According to DFT (r2SCAN), Mg₂SbAsO₆ [Cmcm] has a formation energy from the elements of -2.1 eV/atom.
At the DFT (PBEsol) level, RbLaIn₂Cl₆ [R3] (+0.8% biaxial strain parallel to (101̄0)) (remark: without LO-TO splitting) shows an ω_max(Γ) of 240 cm⁻¹.
At the SevenNet-l3i5 (machine-learned potential) level, Y₂Cu₆B [Fm3̄m] shows a formation energy from the elements of 0.0 eV/atom.
At the DFT (PBEsol) level, lithium hexafluoroarsenate(V) (LiAsF₆) [C2/m] shows an atomic volume of 13 Å3/atom.
At the HSE12s level, MnCo2Al [Fm-3m] (+1.6% biaxial strain in the (001) plane) shows an electronic DOS in a window of about ±0.2 eV centered on the Fermi energy of 0.254 states/eV per atom, a spin polarisation in the vicinity of the Fermi level of -6.19 % and a largest atomic spin magnetic moment of 4.292 Bohr magnetons.
At the mBEEF level, CsKSe [F4̄3m] shows a reciprocal of the direction-averaged inverse hole effective mass of 2.701 mₑ.
At the DFT (PBEsol) level, TiRhAs [F4̄3m] shows an elastic constant C44 of 76.00 GPa, a VRH Poisson's ratio of 0.345, a polycrystalline longitudinal sound velocity of 5.775 km s⁻¹, an aggregate shear-wave velocity VS of 2.810 km s⁻¹ and an elastic Debye temperature θD of 369.5 K.
At the EV93 level, InBN₂ [P4̄m2] (remark: doubtful) shows a one-third of the trace of the high-frequency dielectric tensor of 7.682 and a mean long-wavelength refractive index of 2.772.
At the DFT-LDA level, Cs2SnZn2Te4 [C2/m] shows a theoretical band gap of 0.4 eV.
At the DFT (PBEsol) level, MgCdZn2Te4 [R3m] shows an elastic constant C13 of 28.01 GPa, an elastic constant C33 of 79.30 GPa, an elastic constant C44 of 13.76 GPa, a VRH Poisson's ratio of 0.329, a polycrystalline longitudinal sound velocity of 3.530 km s⁻¹ and an aggregate shear-wave velocity VS of 1.781 km s⁻¹.
According to HSE12s, WSi [P213] (on the lattice of CrSi) has a theoretical band gap of 0.0 eV.
At the DFT (PBEsol) level, Sr₂ZnCd₃Ga₂Si₂ [C2] shows a lowest zone-centre optic mode frequency (negative when imaginary) of 68.08 cm⁻¹.
According to rev-vdW-DF2, TaMo₄ [I4/mmm] has an atomic volume of 16 Å3/atom.
According to DFT (PBEsol), MgTi₄AlC₂ [P6̄m2] has an atomic volume of 14 Å3/atom.
At the hybrid DFT (HSE06) level, Ca₆SeTe₅ [C2/m] shows a formation energy from the elements of -1.9 eV/atom.
At the hybrid DFT (HSE06) level, Sr₂PtH₄ [I4/mmm] ((001) plane strained biaxially by +2%, remaining dimensions unchanged) shows a theoretical minimum direct band gap of 1.900 eV, an E_strained − E_unstrained of 3.721 meV/atom and a ⟨σ∥⟩ (tension positive) of 1.931 GPa.